{"compound": "the gas-phase dissociative ionization e⁻ + SnF(hmds) → Sn(hmds)⁺ + F + 2 e⁻", "system": "hmds: bis(trimethylsilyl)amido", "method": "PBE0-D3(BJ)//ωB97X-D3(BJ)", "remark": "not checked against measurements", "thermochemical threshold energy at 0 K [eV]": 10.81}
{"compound": "gas-phase dissociative ionization e⁻ + GeCl2(NHMe2) → GeCl2 + HNMe2⁺ + 2 e⁻", "method": "CCSD(T)//ωB97X-D3(BJ)", "remark": "not checked against measurements", "thermochemical threshold energy at 0 K [eV]": 9.50}
{"compound": "the gas-phase ion-pair formation e⁻ + Te(NMe2) → Te⁻ + NMe2⁺ (rearranged) + e⁻", "method": "CCSD(T)//ωB97X-D3(BJ)", "remark": "not checked against measurements", "thermochemical threshold energy at 0 K [eV]": 5.72}
{"compound": "the gas-phase dissociative electron attachment e⁻ + NiF(iPr-amd) → Ni(iPr-amd) + F⁻", "system": "iPr-amd: N,N'-diisopropylacetamidinato", "method": "ωB97M-V//ωB97X-D3(BJ)", "remark": "not checked against measurements", "thermochemical threshold energy at 0 K [eV]": 1.69}